Calculated properties

When Ti(HBr)(NH2)Br2(a) → Ti(NH2)Br2(a) + HBr(a), TiN(100), N/Ti termination is calculated with optB88-vdW//rev-vdW-DF2 (remark: the same calculation in rev-vdW-DF2 missed its lab check; freeing the products takes more than this barrier; only an estimate, as no saddle converged; a reactant or product has no intact minimum), the reaction barrier measured from the adsorbed reactant is 0.18 eV.